DFT results

At the PET-MAD-S 1.6 (machine-learned potential) level, Ta3IrRh2 [P4/mmm, No. 123] shows an elastic modulus C44 of 73.13 GPa, a Hill-averaged Poisson ratio of 0.360, a polycrystalline P-wave velocity of 4.330 km/s, a transverse elastic wave velocity in the polycrystal of 2.026 km/s and a Debye temperature from elastic constants of 271.1 K.
At the HLE17 level, a neutral Cl monovacancy in a sheet of aluminum chloride oxide (calculated in a cell of 24 atoms) (remark: doubtful) shows a CBM depth below vacuum of 5.18 eV.